Simulation summary

Hg2CdTe2S in Cmc21, Pd(i) by r²SCAN+rVV10 → binding energy of one added Pd atom -0.63 eV, volume that one added Pd atom takes up -2.7 Å³, change of the cell's net moment with one Pd atom added 0.00 μB
zinc-blende InP in F-43m, interstitial Pd by r²SCAN+rVV10 → binding energy of one added Pd atom -0.80 eV, volume that one added Pd atom takes up 8.5 Å³, change of the cell's net moment with one Pd atom added 0.00 μB